Ga4GeBi2Se (I-42m) by GGA-PBEsol -> ΔHf -0.1 eV per atom
TiMnRhSi (F-43m) by RPA@r2SCAN -> ΔHf -0.7 eV per atom
Rh2CuAl3 (P4/mmm) by PET-OMAD-S (machine-learned potential) -> ΔHf -0.8 eV per atom
TaVAsP (Imm2) by DFT-LDA -> ΔHf -0.8 eV per atom
Cs4K2Rb2SeS3 (Fmm2) by HSE -> ΔHf -1.1 eV per atom
InAl2 (I4/mmm) by AM05 -> ΔHf 0.1 eV per atom
CeOHI (R-3m) by r2SCAN+rVV10 (remark: doubtful: it includes the strain energy of another functional's geometry) -> ΔHf -2.1 eV per atom
BaCaTi2O6 (R3) by GGA-PBEsol -> ΔHf -3.1 eV per atom